Ca4MgIn3 (R-3m)
functional: rev-vdW-DF2
volume: 29 Å³/atom

MgGaSbS (R3m)
functional: PBEsol
volume: 26 Å³/atom

MgHf2C (R3m), at the lattice parameters of MgTi2C
functional: PBEsol+SOC
calculated band gap: 0.0 eV

Na4SrCSe (P-6m2)
functional: PBEsol
density of states within about 0.2 eV of the Fermi level: 0.226 states/eV per atom

Ca3Al2P4 (C2/c)
functional: r2SCAN
formation energy: -1.2 eV/atom

Cd3Sn2Se2Te3 (C2/m), biaxially strained by +0.75% in the (001) plane
functional: HSE06
density of states within about 0.2 eV of the Fermi level: 0.036 states/eV per atom
energy relative to the unstrained cell: 0.704 meV/atom
mean in-plane stress, positive in tension: 0.527 GPa

Ru2IrCo3Ni2 (Pmmm), biaxially strained by +0.75% in the (001) plane
functional: PBEsol
density of states within about 0.2 eV of the Fermi level: 1.226 states/eV per atom
spin polarisation near the Fermi level: -10.87 %
largest spin moment on one atom: 1.577 μB
energy relative to the unstrained cell: 1.458 meV/atom
mean in-plane stress, positive in tension: 2.818 GPa

WCu7 (Fm-3m)
functional: optB88-vdW
remark: doubtful: it includes the strain energy of another functional's geometry
formation energy: 0.3 eV/atom

BaCaTaNbO6 (F-43m), [001] axis strained uniaxially by +3%
functional: PBEsol
density of states within about 0.2 eV of the Fermi level: 0.257 states/eV per atom
energy relative to the unstrained cell: 11.01 meV/atom
uniaxial stress, positive in tension: 8.708 GPa

Co2Si (Fm-3m)
functional: r2SCAN-L
density of states within about 0.2 eV of the Fermi level: 1.416 states/eV per atom
mean Fermi velocity: 3.015 10⁵ m/s
spin polarisation near the Fermi level: -28.16 %
largest spin moment on one atom: 0.176 μB

B19 WIr (Pmma), +1.2% uniaxial strain along [001]
functional: HSE06
density of states within about 0.2 eV of the Fermi level: 0.498 states/eV per atom
energy relative to the unstrained cell: 3.838 meV/atom
uniaxial stress, positive in tension: 6.783 GPa

PbAl2SnO6 (Amm2)
functional: CAM-B3LYP
calculated smallest direct gap: 5.660 eV
median energy of the optical transitions: 11.89 eV